DFT results

According to r2SCAN+SOC, holes in BiP5 (P21/m) (remark: The undoped crystal's own electrons and holes change the coefficient by 10 μV/K or more up to 10²⁰ per cm³ at 300 K, up to 10²⁰ at 600 K and up to 10²⁰ at 900 K, and the second set's often at heavier doping and lower temperature too. Those values, of which some even have their sign reversed, hang on the overlap, and on giving electrons and holes the same relaxation time. r2SCAN can close a real gap. HSE06 gives these bands no gap) has a thermopower S with 1e+18 carriers/cm³ at 300 K of -10 uV/K, a thermopower S with 1e+19 carriers/cm³ at 300 K of -9 uV/K, a thermopower S with 1e+20 carriers/cm³ at 300 K of 5 uV/K and a thermopower S with 1e+21 carriers/cm³ at 300 K of 19 uV/K. At the r2SCAN level, Ga4SiO8 (C2/m) (600 K) shows a median phonon group velocity (heat-carrying modes, κ_max direction) of 3.0 km s⁻¹ and a median lifetime of phonons carrying heat along the best-conducting direction of 2.5 ps. At the r2SCAN+rVV10 level, Y6PdBr10 (P-1) shows a volume per atom of 30.8 Å3/atom. According to r2SCAN+SOC, free carriers (electrons) in AgBiCr2O8 (I-4) (remark: The undoped crystal's own electrons and holes change the coefficient by 10 μV/K or more up to 10¹⁸ per cm³ at 900 K, and the second set's often at heavier doping and lower temperature too. Those values hang on the gap, and on giving electrons and holes the same relaxation time. r2SCAN usually makes a gap too narrow. HSE06 gives these bands a gap of 2.28 eV) has a thermopower S with 1e+18 carriers/cm³ at 600 K of -757 uV/K, a thermopower S with 1e+19 carriers/cm³ at 600 K of -559 uV/K, a thermopower S with 1e+20 carriers/cm³ at 600 K of -361 uV/K and a thermopower S with 1e+21 carriers/cm³ at 600 K of -167 uV/K. At the HSE06+SOC level, CsGa3 (I-4m2) shows a ratio of a-axis electrical conductivity to relaxation time at 300 K without doping of 0.0017 ×10¹⁸ per Ω m s, a ratio of a-axis electrical conductivity to relaxation time at 600 K without doping of 0.32 ×10¹⁸ per Ω m s, a ratio of a-axis electrical conductivity to relaxation time at 900 K without doping of 2.2 ×10¹⁸ per Ω m s, an undoped conductivity σ along lattice vector c divided by scattering time τ at 300 K of 0.00056 ×10¹⁸ per Ω m s, an undoped conductivity σ along lattice vector c divided by scattering time τ at 600 K of 0.11 ×10¹⁸ per Ω m s and an undoped conductivity σ along lattice vector c divided by scattering time τ at 900 K of 0.76 ×10¹⁸ per Ω m s. According to HSE06+SOC, holes in alpha-HgI2 (P42/nmc) has a thermopower S with 1e+18 carriers/cm³ at 300 K of 410 uV/K, a thermopower S with 1e+19 carriers/cm³ at 300 K of 224 uV/K, a thermopower S with 1e+20 carriers/cm³ at 300 K of 100 uV/K and a thermopower S with 1e+21 carriers/cm³ at 300 K of 52 uV/K. According to r2SCAN, Fr2CaH4 (I4/mmm) (remark: without LO-TO splitting) has a maximum zone-center phonon frequency (no LO-TO splitting) of 995 cm-1. According to r2SCAN, tetrasodium orthosilicate (P-1) has an electron–LO-phonon coupling constant αe of 2.93, an e⁻ polaron binding energy of 165 meV, an electron polaron effective mass of 0.88 m_e and a ⟨ħω_LO⟩ of 54 meV. At the r2SCAN+U and HSE06 level, Sr4CoMn2O9 (P1) shows a peak electromechanical coupling k² of the shear thickness mode of 1.2 %, a maximum effective transverse piezoelectric coefficient e31,f of 0.50 C/m² and an energy harvesting figure of merit in the optimum orientation of 1.5 GPa. According to HSE06+SOC, MgHgSe2 (R3m) has an intrinsic S at 600 K of -614 uV/K and an intrinsic S at 900 K of -422 uV/K. At the r2SCAN level, BaSc2Sb2O (P4/mmm) shows an energy below which phonons contribute half of the electrical resistivity at 77 K of 14 meV. According to r2SCAN, MgZnGe2O6 (C2/c) has a maximum phonon wavenumber of 890 cm-1, a highest zone-center longitudinal optical phonon frequency of 879 cm-1, a phonon band centre of 399 cm-1, a Debye temperature from the mean phonon frequency of 765 K, a largest phonon band gap of 112 cm-1 and a phonon zero-point energy EZP of 74.2 meV/atom.